DFT results

formula & system & functional & remark & ΔE_HOMO relative to the polar Pca2_1 film, aligned at the anions [eV] & conduction band minimum relative to that of the polar Pca21 film (aligned at the anions) [eV] \\
\hline
antipolar orthorhombic (Pbca) Hf0.5Zr0.5O2 doped with 6.25 cat.% Y, charge-compensated by oxygen vacancies on 1.56% of the O sites & clamped to the polar phase's (111) plane at -2% biaxial strain, in its own lowest orientation, one quasi-random Hf15Zr15Y2O63 cell & HSE06 on r2SCAN+rVV10 geometries & not checked against measurements & -0.10 & -0.04 \\
monoclinic HfO2 (P21/c) alloyed with Si at 6.25% of the metal sites & clamped to the polar phase's (001) plane at -1% biaxial strain, in its own lowest orientation, one quasi-random Hf30Si2O64 cell & HSE06 on r2SCAN+rVV10 geometries & not checked against measurements; the monoclinic phase is strongly distorted & 0.00 & -0.13 \\
monoclinic (P21/c) ZrO2 with Ca on 3.12% of the cation sites and compensating vacancies on 1.56% of the O sites & clamped to the polar phase's (001) plane at 0% biaxial strain, in its own lowest orientation, one quasi-random Zr31CaO63 cell & HSE06 on r2SCAN+rVV10 geometries & not checked against measurements & -0.09 & 0.14 \\
orthorhombic Hf0.5Zr0.5O2 (space group Pbca, antipolar) & clamped to the polar phase's (111) plane at -3% biaxial strain, in its own lowest orientation, one quasi-random Hf16Zr16O64 cell & HSE06 on r2SCAN+rVV10 geometries & not checked against measurements & -0.11 & -0.13 \\